DFT results

Formula; System; Method; Remark; Result
α-cristobalite SiO2(101) with 4.9 Cl per nm²; reaction MoOCl4 → MoOCl4* (with its Mo=O added across a bond of the surface's Si, which opens), 1.63 nm² cell, gas at 10 Pa; transition-state theory on r2SCAN+rVV10; "this method missed its lab check on sticking probabilities; with estimated vibrations"; "log10 of the prefactor of the reaction from the adsorbed state in s⁻¹ (250 °C) 11.4; log10 of the rate constant of the reaction from the adsorbed state in s⁻¹ (250 °C) -9.8"
clean TiN(100); "reaction [CH3O3S]* + MoCl5 → Cl* + [CH3O3S]MoCl4* at a full inhibitor layer of methanesulfonic acid (bound by MeSO3H → CH3SO3* + ½ H2; 5.6 per nm²), less one molecule per cell,, 1.78 nm² cell"; r2SCAN+rVV10; "not checked against measurements; from a constrained structure, not a true saddle; the adsorbed precursor is ionized, so this holds only at about one per cell"; activation barrier (from the adsorbed state) 4.13 eV
bare ruthenium(0001); "tetrakis(dimethylamido)hafnium adsorbed on a full inhibitor layer of diethyl disulfide (bound by Et2S2 → 2 C2H5S*; 2.5 per nm²), 1.57 nm² cell"; transition-state theory on optB88-vdW//r2SCAN+rVV10; "not checked against measurements; with estimated vibrations"; "log10 of the rate constant of molecular desorption in s⁻¹ (150 °C) 9.9; log10 of the rate constant of molecular desorption in s⁻¹ (250 °C) 11.7; log10 of the rate constant of molecular desorption in s⁻¹ (350 °C) 12.9"
amorphous HfO₂ with 6.7 OH/nm²; reaction SiMe2(nOct)(NMe2) → SiMe2(nOct)* + NMe2* (SiMe2(nOct)(NMe2) = (dimethylamino)dimethyl(octyl)silane), 2.39 nm² cell, gas at 10 Pa; transition-state theory on HSE06-D3(BJ)//r2SCAN+rVV10; "r2SCAN+rVV10 missed its lab check on sticking probabilities; includes a rearrangement of the surface; one patch of a glass that a learned potential made; with estimated vibrations"; log10 of the rate constant of the reaction from the adsorbed state in s⁻¹ (250 °C) -6.1
bare copper(111); "reaction [C5H7O2]* + HfCp(OMe)3 → OMe* + [C5H7O2]Hf(C5H5)(OMe)2* (HfCp(OMe)3 = (cyclopentadienyl)trimethoxohafnium) at a full inhibitor layer of acetylacetone (enol) (bound by Hacac → C5H7O2* + ½ H2; 2.7 per nm²), 1.48 nm² cell, gas at 10 Pa"; transition-state theory on optB88-vdW//r2SCAN+rVV10; "not checked against measurements; a higher saddle may lie on the way; an unconfirmed saddle; with estimated vibrations"; "Arrhenius activation energy of the reaction from the adsorbed state (250 °C) 0.91 eV; log10 of the rate constant of the reaction from the adsorbed state in s⁻¹ (250 °C) 1.8; log10 of the forward rate per site in s⁻¹, ignoring the reverse reaction (250 °C) -5.7"
bare tungsten(110); "H2O adsorbed on a full inhibitor layer of butyl(dimethylamino)dimethylsilane (bound by SiMe2(nBu)(NMe2) → SiC8H20N* + ½ H2; 2.0 per nm²), 1.48 nm² cell, gas at 10 Pa"; transition-state theory on rev-vdW-DF2//r2SCAN+rVV10; r2SCAN+rVV10 missed its lab check on layers' densities and losses; log10 of the equilibrium fractional coverage by the intact molecule, ignoring reactions (250 °C) -10.2